transition-state theory on r2SCAN+rVV10 gives a single Ru adatom on 1.5% biaxially tensile-strained Ir(111) (remark: not checked against measurements; functionals disagree on its spin) an adatom hop rate per path along the easy diffusion direction at 25 °C of 2.6e+07 s⁻¹, an adatom hop rate per path along the easy diffusion direction at 100 °C of 2.6e+08 s⁻¹, an adatom hop rate per path along the easy diffusion direction at 250 °C of 3.6e+09 s⁻¹ and an adatom hop rate per path along the easy diffusion direction at 400 °C of 1.5e+10 s⁻¹.

transition-state theory on PBEsol with r2SCAN+rVV10's prefactor gives a lone Ru adatom on the Pt-alloyed W(110) surface, with Pt in 25% of top-layer sites (remark: not checked against measurements; the added element's arrangement is assumed) an adatom hop rate per path along the easy diffusion direction at 25 °C of 2e-10 s⁻¹, an adatom hop rate per path along the easy diffusion direction at 100 °C of 5.1e-06 s⁻¹, an adatom hop rate per path along the easy diffusion direction at 250 °C of 0.55 s⁻¹ and an adatom hop rate per path along the easy diffusion direction at 400 °C of 330 s⁻¹.

transition-state theory on PBEsol with r2SCAN+rVV10's prefactor predicts that a lone Ru adatom on the Ga-alloyed Cu(111) surface, with Ga in 25% of top-layer sites (remark: not checked against measurements; the added element's arrangement is assumed) has an adatom hop rate per path along the easy diffusion direction at 25 °C of 2.5e+10 s⁻¹ and an adatom hop rate per path along the easy diffusion direction at 100 °C of 6e+10 s⁻¹.

transition-state theory on r2SCAN+rVV10 with RPBE's prefactor predicts that Ti_1 on Co(0001) (remark: this method missed its lab check on barriers; only a scale, as the barrier is under 3 kT) has an adatom hop rate per path along the easy diffusion direction at 250 °C of 2.2e+11 s⁻¹ and an adatom hop rate per path along the easy diffusion direction at 400 °C of 4e+11 s⁻¹.

transition-state theory on RPBE with r2SCAN+rVV10's prefactor gives a single molybdenum adatom on molybdenum (110) with platinum on a quarter of the top-layer lattice sites (remark: not checked against measurements; the added element's arrangement is assumed) an adatom hop rate per path along the easy diffusion direction at 25 °C of 0.00013 s⁻¹, an adatom hop rate per path along the easy diffusion direction at 100 °C of 0.25 s⁻¹, an adatom hop rate per path along the easy diffusion direction at 250 °C of 1300 s⁻¹ and an adatom hop rate per path along the easy diffusion direction at 400 °C of 150000 s⁻¹.

transition-state theory on PBEsol predicts that a single Rh adatom on Rh(111) under 3% of biaxial compression (remark: not checked against measurements; only a scale, as the barrier is under 3 kT) has an adatom hop rate per path along the easy diffusion direction at 400 °C of 1.3e+11 s⁻¹.

transition-state theory on r2SCAN+rVV10 gives an individual Mo atom on an uncovered NiAl(110) substrate (remark: this method missed its lab check on barriers; functionals disagree on its spin) an adatom hop rate per path along the easy diffusion direction at 25 °C of 1.5e+07 s⁻¹, an adatom hop rate per path along the easy diffusion direction at 100 °C of 1.6e+08 s⁻¹, an adatom hop rate per path along the easy diffusion direction at 250 °C of 2.5e+09 s⁻¹ and an adatom hop rate per path along the easy diffusion direction at 400 °C of 1.2e+10 s⁻¹.

transition-state theory on r2SCAN+rVV10 predicts that an individual Cu atom on an uncovered ZrN(100) substrate (remark: this method missed its lab check on barriers; the program warned about an electronic state; only a scale, as the barrier is under 3 kT) has an adatom hop rate per path along the easy diffusion direction at 25 °C of 4.5e+11 s⁻¹, an adatom hop rate per path along the easy diffusion direction at 100 °C of 5.7e+11 s⁻¹, an adatom hop rate per path along the easy diffusion direction at 250 °C of 7.6e+11 s⁻¹ and an adatom hop rate per path along the easy diffusion direction at 400 °C of 8.9e+11 s⁻¹.

transition-state theory on PBEsol with r2SCAN+rVV10's prefactor gives a lone Co adatom on the Ni-alloyed Ru(0001) surface, with Ni in 25% of top-layer sites (remark: not checked against measurements; the added element's arrangement is assumed) an adatom hop rate per path along the easy diffusion direction at 25 °C of 7800 s⁻¹, an adatom hop rate per path along the easy diffusion direction at 100 °C of 410000 s⁻¹, an adatom hop rate per path along the easy diffusion direction at 250 °C of 3.8e+07 s⁻¹ and an adatom hop rate per path along the easy diffusion direction at 400 °C of 4.7e+08 s⁻¹.

transition-state theory on r2SCAN+rVV10 with PBEsol's prefactor predicts that a lone Mo adatom on the Ni-alloyed Ta(110) surface, with Ni in 25% of top-layer sites (remark: not checked against measurements; the slab's magnetism may be an artefact; the added element's arrangement is assumed) has an adatom hop rate per path along the easy diffusion direction at 25 °C of 9.8e-16 s⁻¹, an adatom hop rate per path along the easy diffusion direction at 100 °C of 3.5e-10 s⁻¹, an adatom hop rate per path along the easy diffusion direction at 250 °C of 0.00076 s⁻¹ and an adatom hop rate per path along the easy diffusion direction at 400 °C of 2.5 s⁻¹.

transition-state theory on r2SCAN+rVV10 with RPBE's prefactor predicts that Si_1 on Ni(111) (remark: this method missed its lab check on barriers; only a scale, as the barrier is under 3 kT) has an adatom hop rate per path along the easy diffusion direction at 250 °C of 2.9e+11 s⁻¹ and an adatom hop rate per path along the easy diffusion direction at 400 °C of 5.2e+11 s⁻¹.

transition-state theory on RPBE with rev-vdW-DF2's prefactor predicts that a single F adatom on bare cubic TaN(100), distorted (remark: the same calculation in r2SCAN+rVV10 missed its lab check on barriers; a soft, vacancy-free slab, unlike the real crystal) has an adatom hop rate per path along the easy diffusion direction at 25 °C of 0.00037 s⁻¹, an adatom hop rate per path along the easy diffusion direction at 100 °C of 0.62 s⁻¹, an adatom hop rate per path along the easy diffusion direction at 250 °C of 3000 s⁻¹ and an adatom hop rate per path along the easy diffusion direction at 400 °C of 340000 s⁻¹.

transition-state theory on RPBE with r2SCAN+rVV10's prefactor predicts that Ni_1 on Al(111) (remark: the same calculation in r2SCAN+rVV10 missed its lab check on barriers; only a scale, as the barrier is under 3 kT) has an adatom hop rate per path along the easy diffusion direction at 25 °C of 2.3e+11 s⁻¹, an adatom hop rate per path along the easy diffusion direction at 100 °C of 3.9e+11 s⁻¹, an adatom hop rate per path along the easy diffusion direction at 250 °C of 7e+11 s⁻¹ and an adatom hop rate per path along the easy diffusion direction at 400 °C of 9.6e+11 s⁻¹.

transition-state theory on PBEsol with r2SCAN+rVV10's prefactor gives a graphene-supported single S adatom (remark: the same calculation in r2SCAN+rVV10 missed its lab check on barriers) an adatom hop rate per path along the easy diffusion direction at 25 °C of 3.8e+06 s⁻¹, an adatom hop rate per path along the easy diffusion direction at 100 °C of 8e+07 s⁻¹, an adatom hop rate per path along the easy diffusion direction at 250 °C of 2.7e+09 s⁻¹ and an adatom hop rate per path along the easy diffusion direction at 400 °C of 1.9e+10 s⁻¹.

transition-state theory on rev-vdW-DF2 with r2SCAN+rVV10's prefactor gives a single adatom of Y on a one-layer-thick MoS2 sheet (remark: the same calculation in r2SCAN+rVV10 missed its lab check on barriers) an adatom hop rate per path along the easy diffusion direction at 25 °C of 5.4e+06 s⁻¹, an adatom hop rate per path along the easy diffusion direction at 100 °C of 8.4e+07 s⁻¹, an adatom hop rate per path along the easy diffusion direction at 250 °C of 1.9e+09 s⁻¹ and an adatom hop rate per path along the easy diffusion direction at 400 °C of 1.1e+10 s⁻¹.

transition-state theory on HSE06//r2SCAN+rVV10 with r2SCAN+rVV10's prefactor gives a single Rh adatom on bare wurtzite ZnO(10-10) (remark: the same calculation in r2SCAN+rVV10 missed its lab check on barriers) an adatom hop rate per path along the easy diffusion direction at 25 °C of 1.1e+10 s⁻¹ and an adatom hop rate per path along the easy diffusion direction at 100 °C of 3e+10 s⁻¹.

transition-state theory on r2SCAN+rVV10 predicts that an individual C atom on an uncovered TiN(100) substrate (remark: this method missed its lab check on barriers) has an adatom hop rate per path along the easy diffusion direction at 25 °C of 6.5e-14 s⁻¹, an adatom hop rate per path along the easy diffusion direction at 100 °C of 9.9e-09 s⁻¹, an adatom hop rate per path along the easy diffusion direction at 250 °C of 0.0082 s⁻¹ and an adatom hop rate per path along the easy diffusion direction at 400 °C of 16 s⁻¹.

transition-state theory on rev-vdW-DF2 with r2SCAN+rVV10's prefactor predicts that an individual Ir atom on an uncovered TaC(100) substrate (remark: the same calculation in r2SCAN+rVV10 missed its lab check on barriers) has an adatom hop rate per path along the easy diffusion direction at 25 °C of 90 s⁻¹, an adatom hop rate per path along the easy diffusion direction at 100 °C of 7700 s⁻¹, an adatom hop rate per path along the easy diffusion direction at 250 °C of 1.2e+06 s⁻¹ and an adatom hop rate per path along the easy diffusion direction at 400 °C of 2e+07 s⁻¹.

transition-state theory on PBEsol with r2SCAN+rVV10's prefactor predicts that a single Cu adatom on monolayer MoSe2 (remark: the same calculation in r2SCAN+rVV10 missed its lab check on barriers) has an adatom hop rate per path along the easy diffusion direction at 25 °C of 1.7e+07 s⁻¹, an adatom hop rate per path along the easy diffusion direction at 100 °C of 2.1e+08 s⁻¹, an adatom hop rate per path along the easy diffusion direction at 250 °C of 3.8e+09 s⁻¹ and an adatom hop rate per path along the easy diffusion direction at 400 °C of 1.9e+10 s⁻¹.

transition-state theory on rev-vdW-DF2 predicts that a single Au adatom on bare β-Mo2N(001) (remark: the same calculation in r2SCAN+rVV10 missed its lab check on barriers) has an adatom hop rate per path along the easy diffusion direction at 25 °C of 0.00053 s⁻¹, an adatom hop rate per path along the easy diffusion direction at 100 °C of 0.78 s⁻¹, an adatom hop rate per path along the easy diffusion direction at 250 °C of 3200 s⁻¹ and an adatom hop rate per path along the easy diffusion direction at 400 °C of 320000 s⁻¹.

transition-state theory on PBEsol with r2SCAN+rVV10's prefactor gives an individual In atom on an uncovered InP(110) substrate (remark: the same calculation in r2SCAN+rVV10 missed its lab check on barriers) an adatom hop rate per path along the easy diffusion direction at 25 °C of 8.5e+07 s⁻¹, an adatom hop rate per path along the easy diffusion direction at 100 °C of 5.9e+08 s⁻¹, an adatom hop rate per path along the easy diffusion direction at 250 °C of 5.4e+09 s⁻¹ and an adatom hop rate per path along the easy diffusion direction at 400 °C of 1.8e+10 s⁻¹.

transition-state theory on PBEsol with r2SCAN+rVV10's prefactor gives Co_1 on Au(111) (remark: the same calculation in r2SCAN+rVV10 missed its lab check on barriers) an adatom hop rate per path along the easy diffusion direction at 25 °C of 3.3e+10 s⁻¹ and an adatom hop rate per path along the easy diffusion direction at 100 °C of 8.2e+10 s⁻¹.